Simulation summary

When gaseous Mo(NH3) (name: amminemolybdenum) is calculated with r²SCAN-D4//ωB97X-D3(BJ) (remark: not checked against measurements; a ground state's spin is unsure; the ion is at best metastable), the adiabatic electron affinity is 0.25 eV. We ran optB88-vdW//rev-vdW-DF2 on SiH2Br(a) → SiHBr(a) + H(a) on the Si-terminated (10-12) face of TaSi2 (remark: not checked against measurements; the surface itself rearranges) and found that its reaction energy (each species adsorbed separately) is -0.44 eV. When the reaction [I]* + Hf(NMe2)4 → NMe2* + [I]Hf(NMe2)3 (Hf(NMe2)4 = tetrakis(dimethylamido)hafnium) at a full inhibitor layer of iodoethane (bound by EtI → C2H5* + I*; 1.7 per nm²), less one molecule per cell, on amorphous HfO2 with 6.7 OH per nm² (1.19 nm² cell) is calculated with optB88-vdW//r²SCAN+rVV10 (remark: not checked against measurements; one patch of a glass that a learned potential made; other bonds change too; the separated products may be too high), the reaction energy (from the separated reactants to the separated products) is -0.72 eV. We ran RPBE//rev-vdW-DF2 on cyclo[C(CH3)(SiH3)CHCHCHCH] adsorbed on Sc/Si-terminated ScSi(010) (axes c < a < b) (remark: the same calculation in rev-vdW-DF2 missed its lab check; the program warned about an electronic state) and found that its adsorption energy (negative if bound) is -0.74 eV and its formation energy (against CH4(g), SiH4(g) and H2(g)) is 6.76 eV. When the aqueous cleavage of the Hf-O bond of Hf(OH)3-OY(OH)2(H2O) (a cluster model of doped or mixed HfO2) by F⁻ (3 further explicit waters, etchant at 1 mol/L, a path on which the metal first binds the new group) is calculated with PBE0-D3(BJ)/SMD//B3LYP-D4 (remark: this method missed its lab check; the change with temperature is unreliable; the metal has fewer neighbors than in many solids, so may react far more easily than its film; the metal may hold too few waters; ωB97M-V's barriers on metals are below measured ones; forms with a further bridge, which can be much lower, were left out), the log10 of the Eyring rate per bond in s⁻¹ (80 °C, 1 mol/L of etchant) is 5.3. We ran DFT (r2SCAN) on an O atom (bonded to 2 In and 1 Zn; 3.02 Å from the defect) at interstitial H (charge -1; as H on metal; nearest metals Zn at 1.6 Å, In at 2.1 Å, Zn at 2.5 Å, Ga at 2.5 Å and Zn at 3.2 Å) in amorphous In-Ga-Zn-O (In:Ga:Zn = 2:1:2) (remark: such values missed their lab check; a learned potential made the glass; usually not the lowest form at this charge; includes a lasting rearrangement of the glass) and found that its quadrupole coupling C_Q of ¹⁷O is 4.07 MHz and its field-gradient asymmetry η is 0.71. When a surface Ti atom (bonded to 5 N, and to N of the adsorbate; level with the adsorbate-free surface's top heavy atom; one of 2 alike) beside intact adsorbed Zr(NMe2)4 on bare TiN(100) (coverage 0.86 per nm²) is calculated with r²SCAN on r²SCAN+rVV10 geometries, the Bader charge of Ti (ground state) is 1.86 e, the Bader charge of Ti (with the core hole, counting its charge) is 1.48 e and the range of the initial-state Ti 2p3/2 shifts over the like atoms (highest less lowest) is 0.05 eV. We ran r²SCAN + SOC + Boltzmann transport with a constant mean free path on C15 LaOs2 (Fd-3m) (r2SCAN structure) (remark: the same calculation in r2SCAN missed its lab check) and found that its apparent carrier density from the size of the mean Hall coefficient at 295 K is 4.72 ×10²² cm⁻³ and its Hall mobility at 295 K per nm of mean free path is 1.13 cm²/(V s). We ran LC-ωPBE-D3(BJ)/SMD//B3LYP-D4 on the aqueous cleavage of the Si-O bond of SiF-O at a corner of the cage Si4O6, whose other corners bear H (a cluster model of SiO2) by acid hydrolysis with H3O⁺ (3 further explicit waters, etchant at 1 mol/L, a second alternative to the lowest path found, associative path) (remark: this method missed its lab check; probably too high, as the hydronium must stay beside the bond) and found that its Gibbs energy barrier at 25 °C (largest rise from the reactants or any minimum reached first) is 65.7 kJ/mol. When a Si atom (bonded to 3 H and N, and to 2 Cu of the surface) of intact adsorbed SiH3(NiPr2) on bare Cu(111) (coverage 1.14 per nm²) is calculated with r²SCAN+rVV10 (remark: at best metastable, as a reacted form is lower), the shortest bond length Si-H is 1.49 Å, the longest bond length Si-H is 1.68 Å, the bond length Si-N is 1.74 Å, the shortest bond length Si-Cu (to the surface) is 2.34 Å, the longest bond length Si-Cu (to the surface) is 2.37 Å and the height above the adsorbate-free surface's top heavy atom is 2.0 Å. We ran DFT (PBEsol) on a 4-atom Al cluster on θ-TaN(0001), with a full layer of NH in the places of the next N (lowest flat-lying form) (remark: an idealized termination) and found that its shortest Al-Al distance within the cluster is 2.76 Å, its shortest distance to a surface N atom is 1.93 Å, its net Bader charge on the cluster is 4.69 e, its net Hirshfeld spin moment on the cluster is 0.3 μB and its adhesion energy against the free cluster frozen in this shape (positive if bound) is 7.30 eV. We ran DFT (r2SCAN) on Ag-doped Σ9 (114)[1-10] symmetric tilt grain boundary in bcc Mo (one solute atom per 0.84 nm²) (remark: not checked against measurements) and found that its free-surface segregation energy from a substitutional site in bulk Mo (negative if bound) (solute at its most stable site on either fracture surface) is -2.61 eV. We ran PBEsol ΔSCF on r²SCAN+rVV10 geometries on an F atom (in CF; bonded to C) of reacted CF2 (split into CF (on Al and Ni) and F (on Al)) on clean NiAl(110) surface (coverage 1.08 per nm²) (remark: its lab check passed, but had no case like this; other products may be lower) and found that its core-level F 1s binding energy (from the Fermi level, calibrated to one measured line) is 684.97 eV. We ran r²SCAN+rVV10 on indium cluster (n = 4) on a bare AlN(10-10) substrate (lowest heaped or upright form) and found that its shortest In-In distance within the cluster is 2.88 Å, its shortest distance to a surface N atom is 2.25 Å, its net Bader charge on the cluster is 0.56 e, its net Hirshfeld spin moment on the cluster is 0.0 μB and its adhesion energy against the free cluster frozen in this shape (positive if bound) is 5.00 eV. We ran ωB97M-V//ωB97X-D3(BJ) on gaseous AlMe2(NEtMe) (name: (ethylmethylamido)dimethylaluminium) and found that its change in the cation's energy on relaxing from the neutral's geometry is -0.42 eV. When solid C8H12Si (SMILES C=C[Si](C=C)(C=C)C=C) (molecular crystal, space group Pbca, 8 formula units per primitive cell) is calculated with PBE0-D4//rev-vdW-DF2 (remark: the same calculation in rev-vdW-DF2 missed its lab check on differences between like compounds), the static sublimation energy (no vibrations) is 65.2 kJ/mol, the sublimation enthalpy at 298 K is 60.6 kJ/mol and the D4 dispersion part of the static sublimation energy is 71.3 kJ/mol.